First-principles data

compound  case  functional  remark  result
amorphous mixed oxide of indium, gallium and zinc in the atomic proportions 5:1:3  O atom (bonded to 2 In and 1 Ga; 2.58 Å from the defect) at interstitial H (charge -1; as H on metal; nearest metals In at 1.8 Å, Ga at 2.0 Å, Ga at 2.6 Å, Zn at 2.8 Å and In at 3.4 Å)  DFT (r2SCAN)  such values missed their lab check; a learned potential made the glass; usually not the lowest form at this charge  NQCC C_Q for ¹⁷O 6.26 MHz; asymmetry parameter η of the electric field gradient tensor 0.32
amorphous InGaZnO4 (cooled at 3 K/ps)  O atom (bonded to 3 In and 1 Zn; 3.33 Å from the defect) at an O vacancy (charge +2; the missing O was bonded to 2 In and 1 Zn; nearest metals In at 2.2 Å, Zn at 2.5 Å, Ga at 2.9 Å, In at 3.4 Å and Zn at 3.5 Å)  LAK on r2SCAN geometries  such values missed their lab check; a learned potential made the glass  NQCC C_Q for ¹⁷O -2.92 MHz
amorphous mixed oxide of indium, gallium and zinc in the atomic proportions 3:1:1  O atom (bonded to 1 In and 3 Zn at 1.98 to 2.17 Å), pristine, quenched model 4  DFT (r2SCAN)  such values missed their lab check; a learned potential made the glass  NQCC C_Q for ¹⁷O 2.26 MHz; asymmetry parameter η of the electric field gradient tensor 0.35
a-Ga-Zn-O (cation ratio Ga:Zn = 1:5)  O atom (bonded to 1 Ga and 3 Zn; 3.86 Å from the defect) at an O vacancy (charge +2; the missing O was bonded to 1 Ga and 2 Zn; nearest metals Zn at 2.3 Å, Zn at 2.6 Å, Zn at 2.7 Å, Zn at 2.7 Å and Ga at 3.1 Å)  DFT (r2SCAN)  such values missed their lab check; a learned potential made the glass; includes a lasting rearrangement of the glass  NQCC C_Q for ¹⁷O -2.70 MHz; asymmetry parameter η of the electric field gradient tensor 0.21
amorphous mixed oxide of indium, gallium and zinc in the atomic proportions 3:1:2  O atom (bonded to 3 In and 1 Zn; 3.88 Å from the defect) at interstitial H (charge -1; as a hydroxyl; nearest metals Zn at 2.3 Å, In at 2.4 Å, In at 2.7 Å, In at 2.8 Å and In at 3.0 Å)  LAK on r2SCAN geometries  such values missed their lab check; a learned potential made the glass; metals trap two of the electrons, and in HSE06 such forms are almost never as stable as charge +1; includes a lasting rearrangement of the glass  NQCC C_Q for ¹⁷O -1.97 MHz
amorphous mixed oxide of indium, gallium and zinc in the atomic proportions 2:1:2  O atom (bonded to 2 In and 2 Ga; 2.99 Å from the defect) at an O vacancy (charge 0; the missing O was bonded to 1 In, 1 Ga and 2 Zn; nearest metals Zn at 1.6 Å, Ga at 1.8 Å, Zn at 1.8 Å, In at 2.9 Å and Zn at 3.4 Å)  DFT (r2SCAN)  such values missed their lab check; a learned potential made the glass  NQCC C_Q for ¹⁷O -1.23 MHz; asymmetry parameter η of the electric field gradient tensor 0.56
amorphous mixed oxide of indium, gallium and zinc in the atomic proportions 1:3:2  O atom (bonded to 1 In, 1 Ga and 1 Zn at 1.83 to 2.19 Å), pristine, quenched model 5  HSE06 on r2SCAN geometries  such values missed their lab check; a learned potential made the glass  NQCC C_Q for ¹⁷O 6.10 MHz
amorphous mixed oxide of indium, gallium and zinc in the atomic proportions 1:2:1  O atom (bonded to 1 In and 3 Zn at 1.90 to 2.23 Å), pristine, quenched model 1  r2SCAN with semicore states  such values missed their lab check; a learned potential made the glass  NQCC C_Q for ¹⁷O 1.31 MHz
amorphous In-Ga-Zn oxide (In:Ga:Zn = 2:1:1)  O atom (bonded to 3 Ga and 1 Zn; to 2 Ga and 1 Zn without the defect; 2.59 Å from the defect) at interstitial H (charge -1; as H on metal; nearest metals Ga at 1.7 Å, Ga at 1.7 Å, Ga at 2.8 Å, Ga at 3.1 Å and Zn at 3.3 Å)  LAK on r2SCAN geometries  such values missed their lab check; a learned potential made the glass; usually not the lowest form at this charge  NQCC C_Q for ¹⁷O -3.65 MHz
amorphous mixed oxide of indium, gallium and zinc in the atomic proportions 10:1:1  O atom (neighbours In at 2.03 Å (which has 4 O), In at 2.15 Å (5 O), In at 2.36 Å (6 O); 1.37 Å from the defect) at an O vacancy (charge +2; the missing O was bonded to 3 In; nearest metals In at 2.1 Å, In at 2.3 Å, In at 2.5 Å, In at 2.9 Å and In at 3.4 Å)  DFT (r2SCAN)  such values missed their lab check; a learned potential made the glass  NQCC C_Q for ¹⁷O -3.02 MHz; asymmetry parameter η of the electric field gradient tensor 0.69
a-In-Ga-O (cation ratio In:Ga = 1:1)  O atom (bonded to 3 In and 1 Ga; 3.48 Å from the defect) at interstitial H (charge +1; as a hydroxyl; nearest metals Ga at 2.5 Å, Ga at 2.7 Å, In at 2.7 Å, In at 2.7 Å and Ga at 2.8 Å)  HSE06 on r2SCAN geometries  such values missed their lab check; a learned potential made the glass; the sign means little, as η is near 1  NQCC C_Q for ¹⁷O -3.10 MHz
amorphous In-Ga-Zn oxide (In:Ga:Zn = 1:1:2)  O atom (bonded to 2 In and 2 Zn; 3.36 Å from the defect) at an O vacancy holding one H (charge +1; as H on metal; the missing O was bonded to 1 Ga and 2 Zn; nearest metals Ga at 1.8 Å, Zn at 2.0 Å, Zn at 2.5 Å, Zn at 3.5 Å and Zn at 3.7 Å)  LAK on r2SCAN geometries  such values missed their lab check; a learned potential made the glass  NQCC C_Q for ¹⁷O 2.25 MHz